Computed values

- Ba6Gd2Te3O18 (R-3m): r2SCAN meta-GGA E_f -2.60 eV/atom
- monoclinic antimony(III) oxyfluoride (SbOF) (P2_1/c, no. 14): vdW-DF-cx E_f -1.81 eV/atom
- trigonal silicon phosphide (SiP) (P-3c1, no. 165): r2SCAN+rVV10 E_f -0.16 eV/atom [experimental value: SiP (Cmc21): formation enthalpy = -61.9 kJ/mol (298 K)]
- trigonal ScTa2S6 (P-31m, no. 162): r2SCAN+rVV10 E_f -1.41 eV/atom
- monoclinic Hg2GeSe4 (Pc, no. 7): r2SCAN+rVV10 E_f -0.28 eV/atom
- Sc2MgNi (F-43m): r2SCAN meta-GGA E_f -0.02 eV/atom
- rhombohedral calcium zirconate (CaZrO3) (R-3, no. 148): r2SCAN meta-GGA E_f -3.58 eV/atom [experimental value: CaZrO3 (Pnma): formation enthalpy = -3.6591 eV/atom (298 K)]
- trigonal BaCaMg4Bi4 (P-3m1, no. 164): r2SCAN meta-GGA E_f -0.75 eV/atom
- orthorhombic ZnTh6S4 (Cmcm, no. 63): r2SCAN meta-GGA E_f -1.47 eV/atom
- monoclinic Cu2CdSnTe3S (Cm, no. 8): r2SCAN+rVV10 E_f -0.29 eV/atom
- Ba3Sn2O6 (R3c): HSE06 hybrid DFT E_f -2.17 eV/atom
- tetragonal CaHgTi2O6 (P4_2/nmc, no. 137): r2SCAN meta-GGA E_f -2.77 eV/atom